| Compound | System | Theory | Remark | Result |
|---|---|---|---|---|
| amorphous Al2O3 with 7.2 OH per nm² | surface Al atom (bonded to 6 O; 2.8 Å below the surface's top heavy atom) | r2SCAN ΔSCF on r2SCAN+rVV10 geometries | one small patch, and a learned potential made the glass; the surface is metastable, as it has a lower form | XPS chemical shift of Al 2p3/2 from the substrate component 0.47 eV; Al 2p3/2 core-level shift excluding final-state screening, relative to the same line of the substrate 0.35 eV; core-hole screening contribution to the Al 2p3/2 BE shift relative to the substrate signal 0.12 eV |
| bare Si(100) slab with p(2×2) dimer buckling | Al atom (in C4H10AlO; bonded to O and C, and to Si of the surface) of reacted AlMe2(OiPr) (split into C4H10AlO (on Si) and CH3 (on Si)), at a coverage of 0.85/nm² | r2SCAN ΔSCF on r2SCAN+rVV10 geometries | not checked against measurements; other products may be lower | Al 2p3/2 BE shift from Al coordinated to O and 2 C in dimethylaluminum isopropoxide (DMAI) vapor -0.18 eV; initial-state part of the Al 2p3/2 shift (relative to Al bonded to O and 2 C in gaseous AlMe2(OiPr)) 2.50 eV; final-state (screening) part of the Al 2p3/2 shift (relative to Al bonded to O and 2 C in gaseous AlMe2(OiPr)) -2.68 eV |
| β-Si3N4(0001) surface with 6.0 NH2 and 6.0 NH groups per nm² | Al atom (bonded to O and 2 C, and to N of the surface) of intact adsorbed AlMe2(OiPr), at a coverage of 0.67/nm² | PBEsol ΔSCF on r2SCAN+rVV10 geometries | not checked against measurements | Al 2p3/2 BE shift from Al coordinated to O and 2 C in dimethylaluminum isopropoxide (DMAI) vapor -2.84 eV |
| bare RuAl (110) substrate | surface Al atom (bonded to 6 Ru and 4 Al, and to F of the adsorbate; level with the adsorbate-free surface's top heavy atom) beside intact adsorbed BF3, at a coverage of 1.00/nm² | PBEsol ΔSCF on r2SCAN+rVV10 geometries | its lab check passed, but had no case like this | XPS chemical shift of Al 2p3/2 from the substrate component 0.67 eV |
| bare AlN (10-10) substrate | surface Al atom (bonded to 3 N, and to Cl of the adsorbate; level with the adsorbate-free surface's top heavy atom; Al-N 1.78 to 1.90 Å, Al-adsorbate Cl 2.35 Å; one of 2 alike) beside intact adsorbed ZrCl4, at a coverage of 1.08/nm² | HSE06 ΔSCF on r2SCAN+rVV10 geometries | its lab check passed, but had no case like this | XPS chemical shift of Al 2p3/2 from the substrate component 0.57 eV |
| bare NiAl (110) substrate | surface Al atom (bonded to 6 Ni and 2 Al, and to O of the adsorbate; 0.2 Å above the adsorbate-free surface's top heavy atom) beside intact adsorbed EtCOOH, at a coverage of 1.08/nm² | RPBE ΔSCF on r2SCAN+rVV10 geometries | its lab check passed, but had no case like this | XPS chemical shift of Al 2p3/2 from the substrate component 0.49 eV |
| a-SiO2 (4.1 OH/nm²) | Al atom (in C3H7AlO; bonded to O, and to 3 O of the surface) of the adsorbed product of the step O-H* + O-AlMe(OiPr)* → (O)2Al(OiPr)* + CH4 (earlier: AlMe2(OiPr) monomer binds at O-H and loses Me as CH4), at a coverage of 0.69/nm² | HSE06 ΔSCF on r2SCAN+rVV10 geometries | not checked against measurements; one small patch, and a learned potential made the glass; the surface is metastable, as it has a lower form; the product may have lower forms | Al 2p3/2 BE shift from Al coordinated to O and 2 C in dimethylaluminum isopropoxide (DMAI) vapor 1.04 eV |
| clean Cu(111) | Al atom (bonded to 2 C, and to 3 Cu of the surface) of intact adsorbed AlHMe2, at a coverage of 1.14/nm² | PBEsol ΔSCF on r2SCAN+rVV10 geometries | not checked against measurements | core-level Al 2p3/2 binding-energy shift (relative to Al bonded to H and 2 C in gaseous AlHMe2, after adding the adsorbate-free surface's work function) -2.61 eV |
| a-InGaZnO4 (6.9 OH/nm²) | Al atom (bonded to 3 Cl, and to O of the surface) of intact adsorbed AlCl3, at a coverage of 0.86/nm² | HSE06 ΔSCF on r2SCAN+rVV10 geometries | not checked against measurements; one small patch, and a learned potential made the glass; the surface is metastable, as it has a lower form; a bond of the surface opens | Al 2p3/2 XPS peak shift in binding energy, referenced to Al with 3 bonded Cl neighbours in AlCl3 vapour -3.17 eV |
| bare monoclinic-phase ZrO2 (-111) substrate | Al atom (in AlCl2; bonded to 2 Cl, and to 2 O of the surface) of reacted AlCl3 (split into AlCl2 (on O and Zr) and Cl (on Zr)), at a coverage of 0.75/nm² | PBEsol ΔSCF on r2SCAN+rVV10 geometries | not checked against measurements; other products may be lower | Al 2p3/2 XPS peak shift in binding energy, referenced to Al with 3 bonded Cl neighbours in AlCl3 vapour -3.17 eV |
| clean Ru(0001) | Al atom (in CH3Al; bonded to C, and to 3 Ru of the surface) of reacted AlMe3 (split into CH3Al (on Ru) and 2 × CH3 (on Ru)), at a coverage of 0.99/nm² | r2SCAN ΔSCF on r2SCAN+rVV10 geometries | not checked against measurements; other products may be lower | core-level Al 2p3/2 binding-energy shift (relative to Al bonded to 3 C in gaseous AlMe3, after adding the adsorbate-free surface's work function) -2.13 eV; initial-state part of the Al 2p3/2 shift (relative to Al bonded to 3 C in gaseous AlMe3, after adding the adsorbate-free surface's work function) 1.45 eV; final-state (screening) part of the Al 2p3/2 shift (relative to Al bonded to 3 C in gaseous AlMe3, after adding the adsorbate-free surface's work function) -3.58 eV |